At the rev-vdW-DF2 level, the band of the O-H stretch of weakly hydrogen-bonded OH bonded to Si (the higher in wavenumber of 2 such; 2 modes per cell) at the reacting site before the step O-SiMe3* + Si2Cl6 → O-Si(SiCl3)Cl2* + SiMe3Cl (earlier: SiMe3(NMe2) binds at O-H and loses NMe2 as HNMe2; SiCl3 = trichlorosilyl) on alpha-cristobalite SiO2 (101) surface carrying 4.9 × 10¹⁴ single silanols/cm² (1.6 nm² surface cell) (remark: such values missed their lab check in r2SCAN+rVV10) shows an intensity-weighted mean harmonic frequency of 3608 cm^-1.